First-principles data

Crystal  Space group  Case  Theory  Volumetric mass density [g/cm³]  Mean nearest-neighbour distance [Å]  Distance from hydrogen to the closest atom in its first coordination shell [Å]  Distance from H to its farthest first-shell neighbor [Å]
C4H6  C2/m  -0.75% (001) biaxial strain  r²SCAN+D3(BJ)  1.043  1.115  1.092  1.093